DFT results

At the HSE06@PBE level, a 2D sheet of In₂SeS (remark: doubtful) shows an ionization potential of 6.79 eV.
At the PBE level, GaCu₂Ag₃Ni₂ in Pmmm ((001)-plane biaxial strain: -1%) shows a maximum distance from Cu to its first-shell neighbors of 2.757 angstrom.